Computed values

cubic BaSi2, neutral silver interstitial, 48-atom cell, Ba-rich by rev-vdW-DF2 (remark: doubtful: it includes the strain energy of another functional's geometry) → formation enthalpy 2.20 eV